{"compound": "monoclinic SrSn3S4", "space_group": "No. 6", "system": "In substituting for Sn, site 1b at 0.72 0.5 0.24, in the growth that favours it most", "method": "r²SCAN+rVV10 with HSE06 band edges", "remark": "further charges may be stable", "formation energy (EF = Eg/2) [eV]": 0.28}